{"formula": "Co3Si", "sg": "P63/mmc", "xc": "vdW-DF3-opt2", "density of states N(E) averaged over approximately EF ± 0.4 eV [states/eV per atom]": 1.276}
{"formula": "Ti2In5", "sg": "P4/mbm", "case": "indium-site palladium (Pd(In)) (site 2 of 2), 1 in 20", "xc": "DFT-HSE06", "density of states N(E) averaged over approximately EF ± 0.4 eV [states/eV per atom]": 0.529}
{"formula": "TiNiSi4", "sg": "C2/m", "xc": "DFT-r2SCAN", "density of states N(E) averaged over approximately EF ± 0.4 eV [states/eV per atom]": 0.298}
{"formula": "Zr2Zn3Al2Sn", "sg": "F222", "xc": "DFT-r2SCAN", "density of states N(E) averaged over approximately EF ± 0.4 eV [states/eV per atom]": 0.241}
{"formula": "Ca4AlSn3", "sg": "C2/c", "xc": "HSE12", "density of states N(E) averaged over approximately EF ± 0.4 eV [states/eV per atom]": 0.170}
{"formula": "Y2Au", "sg": "Pnma", "xc": "OFR2", "density of states N(E) averaged over approximately EF ± 0.4 eV [states/eV per atom]": 0.847}
{"formula": "Ti4Mn3Fe", "sg": "P4/mmm", "case": "Zr substituting for Ti (next to 8 Mn), 1 in 16", "xc": "DFT-PBEsol", "density of states N(E) averaged over approximately EF ± 0.4 eV [states/eV per atom]": 0.995, "spin polarisation in the vicinity of the Fermi level [%]": -30.36, "net magnetic moment of the simulation cell (spin only) [μB]": 6.576, "largest local magnetic moment (spin contribution) [μB]": 0.868}
{"formula": "Ba2V2Ni2AsP3", "sg": "C2", "xc": "DFT-r2SCAN", "density of states N(E) averaged over approximately EF ± 0.4 eV [states/eV per atom]": 0.444, "spin polarisation in the vicinity of the Fermi level [%]": 42.72, "largest local magnetic moment (spin contribution) [μB]": 1.405, "enthalpy of mixing ΔH_mix from the I-4m2 end members BaVNiP2 and BaVNiAs2 [meV atom⁻¹]": 1.878}